| crystal | space group | theory | total magnetic moment per atom [μB/atom] |
|---|---|---|---|
| BaLaGe | Pnma | DFT (r2SCAN) | 0.30 |
| LiGdOSe | P4/nmm | DFT (r2SCAN) | 0.00 |
| CaNi₂Zn₃ | P6/mmm | DFT (r2SCAN) | 0.00 |
| MgB2C2 | R-3m | optB86b-vdW | 0.00 |